Calculated properties

Task: estimate the harmonic transition-state theory on rev-vdW-DF2 result for CH3CH2OH* → CH3CH2O* + H* on Mo(110) precovered with 2.9 (CH3)3CN/nm² (surface cell area 1.75 nm²) (remark: this method missed its lab check on clean surfaces' barriers).
Answer: log10 of the forward rate constant in s⁻¹ at 200 °C 9.6, log10 of the forward rate constant in s⁻¹ at 300 °C 10.0, log10 of the forward rate constant in s⁻¹ at 400 °C 10.3 and 300 °C reverse rate constant per site at unit coverages, log10(k/s⁻¹) -3.2

Task: estimate the harmonic transition-state theory on RPBE//rev-vdW-DF2 result for the reaction CH3OH* → CH2OH* + H* on Ir(211) precovered with 1.6 acac per nm² (1.82 nm² cell, acac: acetylacetonate) (remark: the layer has a lower arrangement that the search missed; the layer rearranges into a higher form than its reference, and a lower one may exist; the search may have missed a lower arrangement of the layer).
Answer: log10 of the forward rate constant in s⁻¹ at 200 °C 9.6, log10 of the forward rate constant in s⁻¹ at 300 °C 10.1, log10 of the forward rate constant in s⁻¹ at 400 °C 10.4 and 300 °C reverse rate constant per site at unit coverages, log10(k/s⁻¹) 4.6